Simulation summary

r²SCAN+rVV10 gives trigonal Zr2HfC2 in P3m1, #156 a DOS near E_F (about ±0.2 eV) of 0.232 states/eV per atom.
N12-SX predicts that trigonal Al2Ga4As3Sb3 in P3m1, #156 has a calculated minimum direct band gap of 0.405 eV.